DFT results

Q: What does PET-OMat-S (machine-learned potential) give for N$_6$Ta$_2$TiV$_3$ [P3m1, #156]?
A: The compression modulus is 320 GPa.

Q: What does revTPSS give for MoTaZn$_4$ [F-43m, #216]?
A: The volume is 13.6 Å3/atom.

Task: estimate the r²SCAN result for Co2MnNiB2 [Fmm2] (remark: without LO-TO splitting).
Answer: highest phonon wavenumber at q = 0 (without LO–TO splitting) 575 cm^-1

Q: What does PBEsol give for CN$_3$V$_4$ [Cmm2, #35]?
A: The formation energy from the elements is -1.08 eV atom⁻¹.

Task: estimate the HSE06 result for ordered Ba$_{0.5}$Sr$_{0.5}$Mg$_2$Ag$_3$ [P6/mmm, #191].
Answer: formation energy from the elements -0.20 eV atom⁻¹

Task: estimate the r²SCAN result for LiRhSiZr [F-43m, #216].
Answer: volume 14.6 Å3/atom

Q: What does r2SCAN+rVV10 give for wolframite-type MoNiO$_4$ (-1% biaxial strain in the (010) plane) (remark: not the ground state)?
A: The net magnetization is 0.33 μB per atom.

Task: estimate the HSE06 result for MnFe2In [Fm-3m].
Answer: net magnetization 0.42 μB per atom

Q: What does r2SCAN+rVV10 give for AlNiRuSc [F-43m, #216]?
A: The volume is 14.1 Å3/atom.

Q: What does MACE-MPA-0 (machine-learned potential) give for InS$_2$Y [P6$_3$/mmc, #194] (remark: without LO-TO splitting)?
A: The highest phonon wavenumber at q = 0 (without LO–TO splitting) is 286 cm^-1.

Q: What does LDA give for MgCdZn2S4 [P-42m] (remark: without LO-TO splitting)?
A: The highest phonon wavenumber at q = 0 (without LO–TO splitting) is 374 cm^-1.

Q: What does PBEsol give for Ca$_2$CuZn$_3$ [R-3m, #166]?
A: The formation energy from the elements is -0.21 eV atom⁻¹.